| Compound | Symmetry | System | expt. | Theory | Remark | Result |
|---|---|---|---|---|---|---|
| HfTiGe$_{2}$ | Pmma, no. 51 | - | - | PBE | - | volume 17.8 Å³/atom |
| VWSi$_{2}$C$_{4}$ | P3m1, no. 156 | superlattice with 2/2 periodicity | - | PBE | - | energy of formation 0.18 eV/atom |
| SbAsSSeI$_{2}$ | Pm, no. 6 | superlattice with 1/1 periodicity | - | PET-MAD-S 1.6+D3(BJ) (machine-learned potential) | - | volume 29.7 Å³/atom |
| GeSb$_{2}$S$_{4}$ | - | 2D sheet, bilayer, one layer rotated by 180°, S directly above Ge | - | LDA | - | theoretical band gap 0.00 eV |
| CuAu-ordered Ga$_{2}$AsP | - | superlattice with 1/1 periodicity | - | PBE | - | bulk modulus 68 GPa |
| Cr | Im$\bar{3}$m, no. 229 | - | - | PBEsol | - | density of states within about 0.4 eV of the Fermi level 0.741 states/eV per atom; Drude plasma energy (mean over directions) 7.358 eV; resistivity times mean free path, ρλ (mean over directions) 5.705 10⁻¹⁶ Ω m² |
| Hg2Zn2Se2TeS | P3m1 | 2 + 2 superlattice | - | r2SCAN | - | energy of formation -0.46 eV/atom |
| CuI | - | sheet | - | PBE+D3(BJ) | - | electron affinity 2.62 eV |
| BiSbSe2Te | - | sheet, two layers, parallel, Se over Te | - | MACE-MPA-0+D3(BJ) (machine-learned potential) | - | binding energy of the two layers 0.385 J/m² |
| LaGdGe$_{2}$Sn$_{2}$ | I$\bar{4}$m2, no. 119 | superlattice with 1/1 periodicity | - | MACE-MPA-0 (machine-learned potential) | - | volume 26.5 Å³/atom |
| MoTe2 | - | sheet, two layers, parallel, Te over Te | - | r2SCAN | - | theoretical smallest direct gap 1.155 eV |
| CaMgCd$_{2}$Cl$_{8}$ | P2/m, no. 10 | superlattice with 1/1 periodicity | - | SevenNet-0+D3(BJ) (machine-learned potential) | - | energy of formation -1.78 eV/atom |
| Ti2CoRuPt2Cu2 | Pmmm, orthorhombic | SL with (m, n) = (1, 1) | - | PBEsol | - | density 12.25 g/cm³; mean distance to the nearest neighbour 2.579 Å; lattice constant a 3.546 Å; lattice constant b 3.746 Å; lattice constant c 7.890 Å; mean distance from Co to its 12 nearest neighbours 2.620 Å |
| WSeTe | - | sheet | - | PBE+D3(BJ) | doubtful | electron affinity 3.82 eV |
| InGaSeTe | - | 2D sheet | - | LDA | doubtful: it includes the strain energy of another functional's geometry | energy of formation -0.29 eV/atom |
| GeC | - | 2D sheet, bilayer, parallel stacking, C over C | - | SCAN | - | electron affinity 3.34 eV |
| CoNi3Si8 | C2/m | - | - | MACE-MPA-0 (machine-learned potential) | - | volume 13.3 Å³/atom |
| Ba$_{3}$SrBiSb | Imm2, no. 44 | superlattice with 1/1 periodicity | - | MACE-MPA-0 (machine-learned potential) | - | shear modulus (Hill average) 12.69 GPa; Young's modulus (Hill average) 31.89 GPa; highest zone-centre vibration of the computed cell 107.2 cm⁻¹ |
| Ni2SSe | P-6m2 | - | - | PBE | - | lattice constant a 3.570 Å; lattice constant c 5.241 Å; density 6.559 g/cm³; mean distance to the nearest neighbour 2.428 Å; mean distance from Ni to its 8 nearest neighbours 2.487 Å |
| VSnSe2S2 | Pm | 1 + 1 superlattice | - | r2SCAN | - | density of states within about 0.4 eV of the Fermi level 0.442 states/eV per atom; spin polarisation near the Fermi level 56.51 %; largest spin moment on one atom 1.259 μB |
| α-SnO | P4/nmm, no. 129 | - | band gap = 0.7 eV (indirect, approximate) | LDA | doubtful: so small a gap may close between the k-points | theoretical band gap 0.04 eV |
| YScAlInN4 | Pm | 2 + 2 superlattice | - | MACE-MPA-0 (machine-learned potential) | - | volume 12.5 Å³/atom |
| BiInSeTe$_{2}$ | - | 2D sheet, bilayer, one layer rotated by 180°, Te directly above Se | - | LDA | doubtful | electron affinity 5.33 eV |
| HfTiZr$_{2}$N$_{4}$ | P$\bar{6}$m2, no. 187 | superlattice with 1/1 periodicity | - | PBE | - | theoretical band gap 0.00 eV |